Calculated properties

crystal	symmetry	case	functional	work function [eV]
V3Si2 (100) surface	P4/mbm	d_slab = 9.5 Å	MS1	4.42